Computed values

the trigonal SrCuO6I (11-20) surface [P312] (slab thickness = 10.3 Å) was studied in HSE06 hybrid DFT, where its net spin moment equals 0.1 μB/atom. Within DFT (PBEsol), monoclinic Pt4Ni5 [C2/m] is found to have a net spin moment of 0.5 μB/atom. the orthorhombic MnNiGe (001) surface [Pnma] (slab thickness = 3.5 Å) was studied in DFT (PBEsol), where its net spin moment equals 1.3 μB/atom. The (100) surface of ScMnRuSi2 [I-4m2] (5.8 Å film) was studied in r2SCAN meta-GGA, where its net spin moment equals 0.7 μB/atom. the tetragonal NdIrSi3 (100) surface [I4mm] (slab thickness = 8.4 Å) was studied in DFT (PBEsol), where its net spin moment equals 0.7 μB/atom. Within HISS, monoclinic NbCrTe5 [P2_1/m] is found to have a net spin moment of 0.4 μB/atom. hexagonal UPt2Sn [P6_3/mmc] was studied in DFT-LDA, where its net spin moment equals 0.3 μB/atom. A (010) film of WIrCo2 (about 9 Å thick ({10-10} on the underlying hexagonal axes), with Rh for the outermost Ir) was studied in HSE06 hybrid DFT (remark: doubtful), where its net spin moment equals 0.8 μB/atom. A (100)-oriented film of RbCuF3 (approximately 12 Å thick, with H on the outermost F sites) was studied in HSEsol, where its net spin moment equals 0.2 μB/atom. the tetragonal TmVO4 (100) surface [I4_1/amd] (slab thickness = 3.5 Å) was studied in r2SCAN meta-GGA, where its net spin moment equals 0.3 μB/atom. the orthorhombic Fe5Ir (010) surface [Cmmm] (slab thickness = 17.3 Å) was studied in r2SCAN meta-GGA, where its net spin moment equals 2.5 μB/atom. Within AM05, tetragonal CoPt2Pd2 [I4/mmm] is found to have a net spin moment of 0.6 μB/atom. Within PBEsol+SOC, the monoclinic LiCrGe2O6 (010) surface [C2/c] (slab thickness = 8.5 Å) is found to have a net spin moment of 0.3 μB/atom. A (010)-oriented film of Sr2FeTaO6 (roughly 11 angstroms thick) was studied in DFT (PBEsol) (remark: not the ground state), where its net spin moment equals 0.5 μB/atom. the monoclinic Ir2Co (001) surface [C2/m] (slab thickness = 12.0 Å) was studied in HSE06 hybrid DFT (remark: doubtful: the cells may be in different spin or electronic states, so their differences needn't come from the stated change), where its net spin moment equals 0.8 μB/atom. Within DFT (PBEsol), the monoclinic Tl2RuCl2Br4 (001) surface [C2/m] (slab thickness = 11.7 Å) is found to have a net spin moment of 0.2 μB/atom. the Ruddlesden–Popper K2NiF4 (001) surface (slab thickness = 6.5 Å) was studied in DFT (PBEsol) (remark: not the ground state), where its net spin moment equals 0.3 μB/atom. the tetragonal Ni3Cu (110) surface [P4/mmm] (slab thickness = 3.5 Å) was studied in r²SCAN+SOC, where its net spin moment equals 0.5 μB/atom. the tetragonal ScFe4P2 (001) surface [P4_2/mnm] (slab thickness = 8.8 Å) was studied in DFT (PBEsol), where its net spin moment equals 0.8 μB/atom. Within HSE06 hybrid DFT, a (0001)-oriented film of Co (roughly 10 angstroms thick) is found to have a net spin moment of 1.8 μB/atom. A (100)-oriented film of Fe3Ir (approximately 8 Å in thickness, {0001}-oriented with respect to the parent hexagonal axes) was studied in HSE06 hybrid DFT, where its net spin moment equals 2.5 μB/atom. Mn2Co8Al3In3 [Pm] was studied in r2SCAN meta-GGA, where its net spin moment equals 0.8 μB/atom. Within DFT (PBEsol), the tetragonal PuOCl (100) surface [P4/nmm] (slab thickness = 3.9 Å) is found to have a net spin moment of 1.7 μB/atom. Within r2SCAN meta-GGA, the monoclinic Ni4ZnO5 (100) surface [C2/m] (slab thickness = 12.8 Å) (remark: not the ground state) is found to have a net spin moment of 0.7 μB/atom. A 2D slab of monoclinic VSnS2Se2 [P2/m] (N = 2 layers) was studied in DFT-LDA (remark: doubtful: the cells may differ in a second way, such as a distortion that only some of them made, so their differences needn't come from the stated change), where its net spin moment equals 0.1 μB/atom. Within BEEF-vdW, tetragonal Nb4Mn5Al [P4/mmm] is found to have a net spin moment of 0.1 μB/atom. Within DFT (PBEsol), tetragonal MnNi2Ga3 [P4/mmm] is found to have a net spin moment of 0.3 μB/atom. the orthorhombic AgCuF3 (001) surface [Pnma] (slab thickness = 5.5 Å) was studied in r2SCAN meta-GGA (remark: doubtful), where its net spin moment equals 0.2 μB/atom. D019 Ni3In was studied in r2SCAN meta-GGA, where its net spin moment equals 0.2 μB/atom. Within r2SCAN meta-GGA, tetragonal SrFeB [P4/nmm] is found to have a net spin moment of 0.3 μB/atom. the rhombohedral LiOsF6 (10-10) surface [R-3] (slab thickness = 4.6 Å) was studied in PBEsol+SOC, where its net spin moment equals 0.3 μB/atom. Within HSE06 hybrid DFT, the tetragonal WCo8 (001) surface [I4/mmm] (slab thickness = 3.5 Å) is found to have a net spin moment of 1.8 μB/atom.